DFT results

According to transition-state theory on rev-vdW-DF2//r²SCAN+rVV10, tetraisopropoxohafnium adsorbed on a full inhibitor layer of bis(dimethylamino)dimethylsilane (bound by SiMe2(NMe2)2 → SiC4H12N* + C2H6N*; 1.3 per nm²) on clean W(110) (1.48 nm² surface unit cell) (remark: not checked against measurements; with estimated vibrations) has a log10 of the rate constant of molecular desorption in s⁻¹ (150 °C) of 11.4.
At the transition-state theory on HSE06-D3(BJ)//r²SCAN+rVV10 level, MoCl5 adsorbed on a full inhibitor layer of dichlorodimethylsilane (bound by SiMe2Cl2 + H* → SiC2H6Cl* + HCl; 2.8 per nm²) on amorphous SiO₂ with 4.1 OH/nm² (1.45 nm² surface unit cell) (remark: not checked against measurements; one patch of a glass that a learned potential made; the slab has a lower form; with estimated vibrations) shows a log10 of the rate constant of molecular desorption in s⁻¹ (250 °C) of 11.6 and a log10 of the rate constant of molecular desorption in s⁻¹ (400 °C) of 12.7.
According to transition-state theory on optB88-vdW//r²SCAN+rVV10, tricarbonyl(trimethylenemethane)ruthenium adsorbed on a full inhibitor layer of C6H6 (bound by C6H6 → C6H6*; 2.5 per nm²) on clean Ru(0001) (1.57 nm² surface unit cell) (remark: not checked against measurements; with estimated vibrations) has a log10 of the rate constant of molecular desorption in s⁻¹ (150 °C) of 11.6 and a log10 of the rate constant of molecular desorption in s⁻¹ (250 °C) of 12.7.
According to transition-state theory on ωB97M-V//r²SCAN+rVV10, tetrakis(dimethylamido)hafnium adsorbed on a full inhibitor layer of 2,2,6,6-tetramethyl-3,5-heptanedione (enol) (bound by Hthd + NH2* → C11H19O2* + NH3; 1.7 per nm²) on amorphous Si₃N₄ surface with 4.3 NH₂ nm⁻² and 4.3 NH nm⁻² (1.16 nm² surface unit cell) (remark: not checked against measurements; one patch of a glass that a learned potential made; the slab has a lower form; with estimated vibrations) has a log10 of the rate constant of molecular desorption in s⁻¹ (150 °C) of 11.0 and a log10 of the rate constant of molecular desorption in s⁻¹ (250 °C) of 12.5.
At the transition-state theory on optB88-vdW//r²SCAN+rVV10 level, Mo(CO)6 adsorbed on a full inhibitor layer of aniline (bound by aniline + OH* → C6H6N* + H2O; 4.5 per nm²) on amorphous Al₂O₃ with 7.2 OH/nm² (1.11 nm² surface unit cell) (remark: not checked against measurements; one patch of a glass that a learned potential made; the slab has a lower form; with estimated vibrations) shows a log10 of the rate constant of molecular desorption in s⁻¹ (150 °C) of 12.2 and a log10 of the rate constant of molecular desorption in s⁻¹ (250 °C) of 13.0.
According to transition-state theory on HSE06-D3(BJ)//r²SCAN+rVV10, (cyclopentadienyl)tris(dimethylamido)hafnium adsorbed on a full inhibitor layer of pivalic acid (bound by tBuCOOH + OH* → C5H9O2* + H2O; 3.3 per nm²) on amorphous HfO₂ with 6.7 OH/nm² (1.19 nm² surface unit cell) (remark: not checked against measurements; one patch of a glass that a learned potential made; with estimated vibrations) has a log10 of the rate constant of molecular desorption in s⁻¹ (150 °C) of 12.2.
According to transition-state theory on rev-vdW-DF2//r²SCAN+rVV10, (cyclopentadienyl)tris(dimethylamido)hafnium adsorbed on a full inhibitor layer of methanesulfonic acid (bound by MeSO3H → CH3SO3* + ½ H2; 5.4 per nm²) on clean Cu(111) (1.48 nm² surface unit cell) (remark: not checked against measurements; the reference layer relaxed to a lower form; with estimated vibrations) has a log10 of the rate constant of molecular desorption in s⁻¹ (150 °C) of 12.9.
According to transition-state theory on r²SCAN+rVV10, bis(ethylcyclopentadienyl)ruthenium adsorbed on a full inhibitor layer of butanethiol (bound by BuSH → C4H9S* + ½ H2; 5.6 per nm²), less one molecule per cell, on TiN(100) (clean surface) (1.78 nm² surface unit cell) (remark: not checked against measurements; the reference layer relaxed to a lower form; with estimated vibrations) has a log10 of the rate constant of molecular desorption in s⁻¹ (150 °C) of 12.2.
At the transition-state theory on r²SCAN+rVV10 level, dicarbonyl(methylcyclopentadienyl)(nitrosyl)molybdenum adsorbed on a full inhibitor layer of (dimethylamino)trimethylsilane (bound by SiMe3(NMe2) → SiC5H14N* + ½ H2; 2.0 per nm²) on clean Mo(110) (1.54 nm² surface unit cell) (remark: not checked against measurements; it binds more strongly between the inhibitors; with estimated vibrations) shows a log10 of the rate constant of molecular desorption in s⁻¹ (150 °C) of 12.9.
At the transition-state theory on optB88-vdW//r²SCAN+rVV10 level, GeH4 adsorbed on silicon (100) surface, 2×1 dimer reconstruction, with one hydrogen atom on each dimer atom (1.18 nm² surface unit cell) (remark: not checked against measurements) shows a log10 of the rate constant of molecular desorption in s⁻¹ (150 °C) of 12.2, a log10 of the rate constant of molecular desorption in s⁻¹ (250 °C) of 12.6, a log10 of the rate constant of molecular desorption in s⁻¹ (350 °C) of 12.8 and a log10 of the rate constant of molecular desorption in s⁻¹ (450 °C) of 13.0.